At the HSE06 level, DyHCl2 [No. 194] (remark: 4f levels left out) shows a computed bandgap energy of 5.39 eV.

At the r2SCAN level, Ba2TiIrO6 [No. 225] shows a computed bandgap energy of 0.00 eV.

At the r2SCAN+rVV10 level, Rb-struvite (RbMgPO4·6H2O) shows a number of 4p electrons per rubidium atom in filled states of 6.0, a mean energy of the filled rubidium 4p states measured from the valence band edge of -8.59 eV, a number of 1s electrons per hydrogen atom in filled states of 0.4, a mean energy of the filled hydrogen 1s states measured from the valence band edge of -6.67 eV, a number of 3p electrons per phosphorus atom in filled states of 1.1 and a mean energy of the filled phosphorus 3p states measured from the valence band edge of -4.25 eV.

According to r2SCAN+rVV10, Bi3S4Cl [C2/m] has a valence-band separation Ev1 − Ev2 of 0.90 eV.